[HSE06-D3(BJ)//r2SCAN+rVV10] NH2-terminated α-cristobalite SiO2(101) at 4.9 NH2 nm⁻², etch step (*O)3SiF + H2O(g) → (*O)2SiF(OH) + *OH (H2O breaking the Si-O back bond), computational cell spanning 1.63 nm² in the surface plane (remark: not checked against measurements; the surface is metastable, as it has a lower form): binding energy of the reactant to the surface (negative if bound) = -0.50 eV, energy change on forming the product from the separated reactants = -0.12 eV
[RPBE//rev-vdW-DF2] I loss from SiH2I2* to give SiH2I* and I* on the Si-terminated (110) facet of Mo3Si already carrying 8.9 Cl adatoms per nm², 1.35 nm² of surface per periodic cell (remark: it may split as it lands; the layer rearranges into a higher form than its reference, and a lower one may exist; the reactant is unbound in this method, so this means little): activation energy from the adsorbed reactant = 4.37 eV
[r2SCAN+rVV10] adsorbed SiBr4 on the distorted bare c-TaN(100) surface, molecular adsorbate, areal density 0.65 nm⁻² (remark: partly dissociated, with a bond stretched by over 18%; the thin slab distorts; the surface is metastable, as it has a lower form; at best metastable, as a reacted form is lower in r2SCAN+rVV10): shortest Br(adsorbate)-Ta(surface) bond length = 2.64 Å, shortest Si(adsorbate)-N(surface) bond length = 1.84 Å, largest change in bromine-silicon bond length on adsorption = 0.557 Å
[PBEsol on r2SCAN geometries] added Re atom in a-Ti37Al27C36, initially placed in the largest voids and relaxed, averaged over sites (remark: not checked against measurements; a learned potential made the glass; an estimate, as the glass settled further at some sites): formation energy in the Re-rich limit (bulk Re reference) = 0.06 eV
[r²SCAN] amorphous Ga-Zn oxide (Ga:Zn = 1:2), Zn atom (bonded to 4 O; 3.96 Å from the defect) at an O vacancy with one H 3.8 Å away (charge -1; as H on metal; the missing O was bonded to 2 Ga and 1 Zn; the metals nearest to the vacant site are Zn at 1.7 Å, Ga at 1.8 Å, Zn at 2.1 Å, Zn at 2.4 Å and Zn at 2.8 Å) (remark: not checked against measurements; a learned potential made the glass; metals trap two of the electrons, and in HSE06 such forms are almost never as stable as charge +1; without the cell's charged background, about 0.2 eV higher per unit of positive charge; with the core hole its sign may differ): Zn 1s binding energy shift in the initial-state approximation, relative to the Zn mean in the pristine film = -0.10 eV, initial-state chemical shift of the Zn 1s XPS binding energy from the same atom's defect-free value = 0.00 eV
[RPBE//r2SCAN+rVV10] otherwise chlorine-covered germanium (001)-(2×1) surface, reaction BCl3(g) → BCl2* + Cl* (dissociative adsorption) at the two atoms of one dimer (bare Ge and bare Ge), cell cross-section 2.56 nm² parallel to the surface (remark: r2SCAN+rVV10 missed its lab check on barriers; a barrierless path may exist): barrier height referenced to the adsorbed state = 0.27 eV, energy of the transition state above the separated reactants = 0.52 eV, reverse reaction barrier = 0.46 eV, energetic span δE, max(Ej − Ei) with state j after state i = 0.52 eV
[r2SCAN+rVV10] TeO2 with an amorphous structure, reaction Te-O + H2O → Te-OH + H-O of one molecule with one Te-O bond, state: pre-reaction complex, site: one bond selected for low TS energy, length: 2.11 Å, attacked Te neighbours: 4 O, leaving O neighbours: 2 Te, bond angle at leaving O: 125° (remark: a learned potential made the glass): distance of the departing oxygen atom from the attacked tellurium atom = 2.10 Å, separation between the Te under attack and the incoming molecule's O = 2.54 Å, r(O_mol···H_transferred) = 0.98 Å, d(O_leaving–H_transferred) = 2.85 Å
[PBEsol ΔSCF on r2SCAN+rVV10 geometries] β-Si3N4(0001) slab terminated by 6.0 NH2 and 6.0 NH per square nanometer of surface, N atom (in C4H12N2Si; bonded to 2 C and Si; accepting an H bond from N; one of 2 alike) of the adsorbed product of the step N-SiH(NMe2)2* + H → N-Si(NMe2)2* + H2 (earlier: SiH(NMe2)3 binds at N-H and loses NMe2 as HNMe2), coverage = 0.67/nm2 (remark: not checked against measurements; the product may have lower forms): chemical shift ΔEb of the N 1s core level relative to N with 2 C and one Si as bonded neighbours in an isolated HSi(NMe2)3 molecule = -1.10 eV
[r²SCAN] N-on-O substitutional defect near the amorphous HfO2/amorphous InGaZn4O7 heterointerface, site with 1 Ga, 1 In and 2 Zn neighbors in amorphous InGaZn4O7, 6.5 Å away from interface 2 (remark: one site in one model; the glass itself may hold the carrier; includes a wider rearrangement of the stack; not converged with the cell's size; an unsure charge correction; the same calculation in HSE06 missed its lab check): ε(+5/-1) − E_VBM, a-InGaZn4O7 = 0.94 eV
[r2SCAN+rVV10] SnS2 (P-3m1), 1T, shear along [-1100] on (0001), with the other stress components fully relaxed (remark: the indices depend on the axes' setting, which may be turned 180° about c from the usual one): strain perpendicular to the slip plane at a shear strain of 1.4% = 0.0 %, strain perpendicular to the slip plane at a shear strain of 3.5% = 0.3 %, strain perpendicular to the slip plane at a shear strain of 7% = 1.3 %, strain perpendicular to the slip plane at a shear strain of 8.8% = 2.0 %, strain perpendicular to the slip plane at a shear strain of 10.5% = 2.8 %, strain perpendicular to the slip plane at a shear strain of 12.2% = 3.8 %
[RPBE//rev-vdW-DF2] adlayer of ZrCp on Al-terminated D023-ZrAl3(110), 2.45 nm² of surface per periodic cell (remark: not checked against measurements; at best metastable in rev-vdW-DF2; a forced packing, past saturation): integral formation energy per adsorbate at 4.5 nm⁻², Zr(s)/CH4(g)/H2(g) references = 5.91 eV
[r2SCAN ΔSCF on r2SCAN+rVV10 geometries] hydroxylated (-111) face of monoclinic-phase HfO2 bearing 2.3 terminal and 2.3 bridging OH groups per square nanometer, Ta atom (in C6H19N3OTa; bonded to O and 3 N, and to 2 O of the surface) of the adsorbed product of the step O-Ta(NMe2)4* + H2O → O-Ta(NMe2)3(OH)* + HNMe2 (earlier: Ta(NMe2)5 binds at O-H and loses NMe2 as HNMe2), coverage = 0.76/nm2 (remark: not checked against measurements; the product may have lower forms; less sure for a transition metal in a compound): Ta 4f7/2 XPS shift relative to Ta bonded to 5 N in pentakis(dimethylamido)tantalum vapor = 1.24 eV, initial-state part of the Ta 4f7/2 shift (relative to Ta bonded to 5 N in gaseous Ta(NMe2)5) = 2.01 eV, final-state (screening) part of the Ta 4f7/2 shift (relative to Ta bonded to 5 N in gaseous Ta(NMe2)5) = -0.77 eV
[DD-PBE0 on HSE06 geometries] hexagonal La2O3 (P-3m1), Zr-H pair (Zr_La–H_i), charge +1, spin 1/2, about C1 symmetry, nucleus: La with 7 O at 2.35 to 2.73 Å, 3.44 Å from the atom with the most spin (remark: hardly checked against measurements for such a metal; this charge is never the stable one; the isotropic part lacks core polarization): ¹³⁹La isotropic hyperfine coupling constant = 51.5 MHz, axial component T of the ¹³⁹La A-tensor (A∥ = a_iso + 2T) = 4.95 MHz
[r2SCAN with a full core hole] a-InGaZnO4 obtained at a quenching rate of 3 K ps⁻¹, O atom (neighbours Ga at 1.82 Å (which has 4 O), Zn at 1.90 Å (4 O), Zn at 1.94 Å (4 O)), quenched sample no. 7, free of defects, convolved with a 1 eV broadening function, energies calibrated on the observed peak of ZnO (remark: such values missed their lab check; a learned potential made the glass): O K-edge absorption threshold (taken at a cross-section of 0.25 Mb) = 532.48 eV, normalized first moment of the O K-edge XAS spectrum over 528–548 eV = 538.87 eV, O K-edge NEXAFS peak position (1st of 2) = 534.2 eV, energy of the 2nd of 2 maxima in the oxygen K-edge X-ray absorption spectrum = 542.5 eV
[r²SCAN] O_i near the m-HfO2(001)/a-SiO2 interface, 5.1 Å into the monoclinic HfO2 from interface 2, bonded to 3 Hf + 1 O at charge +2, bonded to 3 Hf at charge -2, Fermi level at the VBM of monoclinic HfO2, against O2 molecules (remark: one site in one model; not checked against measurements): defect formation energy in charge state +1 = 1.13 eV
[r2SCAN molecular dynamics] AlN(0001) with three of every four top Al atoms bonded to NH2 and the fourth to NH3, recoil ejection of NH2 from the surface, COM kick to NH2 along the outward normal, E_recoil = 5.31 eV, 1 N-Al bond to slab, group's N at depth 0.57 Å from topmost atom, A_cell = 1.00 nm², T = 0 K, one run: magnetic moment summed over the atomic spheres of the NH2 at 75.41 fs = 0.39 μB, magnetic moment summed over the atomic spheres of the NH2 at 93.41 fs = 0.38 μB
[r²SCAN] 2H-WSe2 (P6_3/mmc), Cl-Mo pair (Cl_Se–Mo_W), 2H polytype, at the measured lattice, charge +1, Cs symmetry, local vibrational mode: the only one: isotope shift of the harmonic wavenumber for ³⁷Cl in place of ³⁵Cl at the defect's Cl = -1.5 1/cm
[HSE06 (partly with r2SCAN force constants) + T-matrix] C (Fd-3m), Cl on C's site, charge -1, 2 unpaired electrons (remark: not checked against measurements; leaves out scattering by the defect's spin or reorientation; from a small supercell, whose images affect the defect strongly): ν_res, lowest resonant scattering frequency of phonons, sharp or broad, from phase shifts = 9.2 THz
[G0W0@ωB97X-D3(BJ)//ωB97X-D3(BJ)] gaseous AlCl2(OSiH3), name: dichloro(siloxo)aluminium (remark: not checked against measurements): EB of occupied level 8 (numbered from the HOMO, degenerate levels grouped) = 14.8 eV, EB of occupied level 9 (numbered from the HOMO, degenerate levels grouped) = 16.1 eV, EB of occupied level 10 (numbered from the HOMO, degenerate levels grouped) = 19.1 eV, EB of occupied level 11 (numbered from the HOMO, degenerate levels grouped) = 25.4 eV, EB of occupied level 12 (numbered from the HOMO, degenerate levels grouped) = 30.7 eV
[HSE06 ΔSCF] Si(001)–SiO2 interface, O atom (bonded to 2 Si at 1.64 to 1.65 Å with an angle of 153°; 3.9 Å from the defect's centre; 0.3 Å into the Si from the interface) at a Si dangling bond (backed by three Si, a model of the Pb1 centre) with added S (charge 0; spin moment 1 μB; 0.3 Å into the Si from the interface) in a stack (remark: atoms' shifts narrowly missed their lab check; one small model of the interface; the mean of any spin-split line; includes this model's interface dipole): O 1s binding energy shift relative to the average inside the defect-free amorphous SiO2 = -1.38 eV
[harmonic transition-state theory on rev-vdW-DF2] reaction HI* → H* + I* on Rh(111) precovered with 1.9 acac per nm², 1.57 nm² cell, acac: acetylacetonate (remark: this method missed its lab check on clean surfaces' barriers; any barrier to entering the layer is left out; the saddle is mainly another motion than the bond's breaking): log10 γ (reaction probability per gas-phase collision with the surface, no blocking by the layer, 300 °C) = 0.0
[HSE06] interstitial H near the interface of orthorhombic Hf0.5Zr0.5O2(100) on amorphous Al2O3, 1.4 Å into the amorphous Al2O3 from interface 1, bonded to 1 O at charge +1, bonded to 1 Hf + 1 Zr at charge -1 (remark: one site in one model; a metastable level; the H stays a proton, with its electrons on the stack's own atoms; its depth differs with its charge; this method missed its lab check; includes rebonding): vertical -1→0 CTL above the VBM of o-Hf0.5Zr0.5O2 = 0.61 eV, Franck-Condon shift in the final state of the -1 → 0 charge transition = 2.74 eV, mass-weighted distortion ΔQ (0/-1) = 9.3 amu^½ Å
[r2SCAN on HSE06 geometries] anatase TiO2, N-N pair (N_O–N_O), charge +1, spin 1/2, about Cs symmetry, nucleus: Ti with 4 O at 1.84 to 1.93 Å and 2 N at 1.90 to 2.23 Å, 2.23 Å from the atom with the most spin (remark: hardly checked against measurements for such a metal; this charge is never the stable one; much of the isotropic part may be the PAW potential's error; the orbital term is left out, and may be large; in a test radical the isotropic part was over 25% off the all-electron value): A_iso(⁴⁷Ti) = 2.86 MHz
[PBEsol on HSE06 geometries] tetragonal SrTiO3 (I4/mcm), Ru on Ti's site, charge 0, spin 1, about C1 symmetry, nucleus: O with 1 Ti at 1.94 Å, 1 Ru at 1.99 Å and 4 Sr at 2.72 to 2.78 Å, 1.99 Å from the atom with the most spin (remark: some of the distortion may be the host's own): ¹⁷O hyperfine coupling (Axx + Ayy + Azz)/3 = -0.34 MHz, anisotropic ¹⁷O hyperfine coupling constant b (A∥ = a + 2b) = -4.30 MHz, oxygen-17 quadrupole coupling constant (QCC) = -3.76 MHz, Voronoi spin population of the atom = 0.059 electrons
[rev-vdW-DF2] Rh(CH2CHCH2)(CO)2 adsorbed on Al/Rh-terminated RhAl(110) precovered with 2.0 CH2CHCH2 per nm², 1.01 nm² cell: shortest adsorbate-to-substrate Rh–Al bond distance = 2.38 Å, shortest bond from adsorbate Rh to surface Rh = 2.79 Å, shortest adsorbate-to-substrate C–Rh bond distance = 2.02 Å, maximum Rh–C bond distance in the adsorbate = 2.33 Å, max. C-C bond length (adsorbate) = 1.48 Å, carbon–oxygen bond length in the adsorbate = 1.19 Å
[HSE06//r2SCAN+rVV10] GaN(10-10), with one NH2 on each top Ga and one H on each top N, after adsorbing 1.0 HCl per nm², reaction HCl(g) → HCl(surface, split or whole), 0.99 nm² cell (remark: not checked against measurements): average reaction energy from zero to this coverage = -1.36 eV
[r2SCAN on PBEsol geometries] Nb (Im-3m), substitutional Ru on the Nb site at the 1/2⟨111⟩ screw dislocation, dislocation with b = 1/2⟨111⟩ lying along ⟨111⟩, defect–image distance 8.5 Å along the line (remark: this method missed its lab check in other metals; only the best place tried, as it's hardly bound or is repelled): Eb to the dislocation, positive if attractive = -0.04 eV
[PBEsol on HSE06 geometries] alpha-Al2O3 (R-3c), C-Mg pair (C_O–Mg_Al), charge 0, spin 1/2, about C1 symmetry, nucleus: Al with 5 O at 1.79 to 2.06 Å and 1 C at 2.00 Å, 2.0 Å from the atom with the most spin (remark: the isotropic part lacks core polarization): a_iso(²⁷Al) = 16.5 MHz, b(²⁷Al) = (A∥ − A_iso)/2 = 5.12 MHz
[HSE06 on r2SCAN geometries] amorphous In-Ga-Zn-O (In:Ga:Zn = 2:1:1), O atom (bonded to 2 In and 1 Ga; to 1 In and 1 Ga without the defect; 3.42 Å from the defect) at an O vacancy (charge 0; the missing O was bonded to 1 In and 2 Ga; nearest metals In at 1.6 Å, Ga at 1.7 Å, Ga at 2.2 Å, Zn at 3.4 Å and Zn at 3.5 Å) (remark: such values missed their lab check; a learned potential made the glass): oxygen-17 quadrupolar coupling C_Q = 4.01 MHz
[DD-PBE0 + transition-state theory with r2SCAN prefactors] interstitial H in amorphous Ga-Zn-O with an Ga/Zn atomic ratio of 2/1, averaged over sites (remark: a learned potential made the glass; not checked against measurements): log₁₀ Γ (Γ in s⁻¹), minimum-barrier hop from metal-bonded H to hydroxyl, charge -1, T = 250 °C = -2.0
[r²SCAN] amorphous In-Ga-Zn-O (In:Ga:Zn = 1:3:6), O atom (neighbours Ga at 1.83 Å (which has 4 O), Zn at 1.85 Å (3 O), Zn at 2.01 Å (4 O); 2.59 Å from the defect) at an O vacancy (charge 0; the missing O was bonded to 2 Ga and 1 Zn; nearest metals Ga at 1.5 Å, Ga at 1.6 Å, Zn at 2.4 Å, Ga at 3.3 Å and Zn at 3.5 Å) (remark: not checked against measurements; a learned potential made the glass; with the core hole its sign may differ): O 1s binding energy shift in the initial-state approximation, relative to the O mean in the pristine film = -0.03 eV, initial-state chemical shift of the O 1s XPS binding energy from the same atom's defect-free value = 0.45 eV
[harmonic transition-state theory on rev-vdW-DF2] elementary step HCl* → Cl* + H* on the Si-terminated NbSi2(10-12) surface bearing 9.1 pre-adsorbed Cl per nm², 1.53 nm² of surface per periodic cell (remark: this method missed its lab check on clean surfaces' barriers; the surface itself rearranges; the layer rearranges into a lower form than its reference; the layer has a lower arrangement that the search missed; counts from the reactant's rearranged layer; the search may have missed a lower arrangement of the layer; may include a further rebuilding of the surface): log10 k_fwd (s⁻¹) at 200 °C = 2.6, log10 k_fwd (s⁻¹) at 300 °C = 4.0, log10 k_fwd (s⁻¹) at 400 °C = 5.1